Simulation summary

crystal & symmetry & system & theory & remark & result \\
\hline
Ir₂S₃ & Pbcn, No. 60 & sulfur interstitial (Sᵢ) & HSE06 & further charges may be stable & trap level Et − Ev (2+/+) 0.34 eV; trap depth Ec − Et (2+/+) 1.44 eV; trap level Et − Ev (+/0) 0.47 eV; donor ionization energy (+/0) 1.31 eV \\
InSe₃Si & C2/m, No. 12 & interstitial hydrogen (Hᵢ) & HSE06 & - & trap level Et − Ev (+/-) 0.70 eV; trap depth Ec − Et (+/-) 0.55 eV \\
zinc-blende Ge₀.₅Si₀.₅ & - & interstitial manganese (Mnᵢ) & HSE06 & - & trap level Et − Ev (2+/+) 0.37 eV; trap depth Ec − Et (2+/+) 0.73 eV; trap level Et − Ev (+/0) 0.96 eV; donor ionization energy (+/0) 0.14 eV \\
ordered Ga₀.₇₅Al₀.₂₅P & P-43m, No. 215 & gallium interstitial (Gaᵢ) & HSE06 & - & trap level Et − Ev (3+/+) 0.79 eV; trap depth Ec − Et (3+/+) 1.50 eV \\
ordered Ga₀.₈Al₀.₂Sb & R3m, No. 160 & aluminum vacancy (V_Al) & HSE06 & further charges may be stable & trap level Et − Ev (3+/+) 0.10 eV; trap depth Ec − Et (3+/+) 0.86 eV \\
rhombohedral LiNbO₃ & R3c, No. 161 & niobium interstitial (Nbᵢ) & r2SCAN with HSE06 band edges & - & trap level Et − Ev (3+/+) 4.33 eV; trap depth Ec − Et (3+/+) 0.71 eV; trap level Et − Ev (+/-) 4.35 eV; trap depth Ec − Et (+/-) 0.69 eV \\
Ba₂Bi₂O₇ & Imma, No. 74 & substitutional manganese impurity at the bismuth site (Mn_Bi), Wyckoff site 4b, x = 0, y = 0, z = 0.5 & r2SCAN with HSE06 band edges & further charges may be stable & trap level Et − Ev (2+/+) 0.62 eV; trap depth Ec − Et (2+/+) 0.81 eV \\
Na₂O₇Sb₄ & C2/c, No. 15 & substitutional vanadium impurity at the antimony site, at (0.21, 0.43, 0.28), Wyckoff 8f & r2SCAN with HSE06 band edges & - & trap level Et − Ev (+/0) 2.47 eV; donor ionization energy (+/0) 1.57 eV; acceptor ionization energy (0/-) 3.29 eV; trap depth Ec − Et (0/-) 0.74 eV \\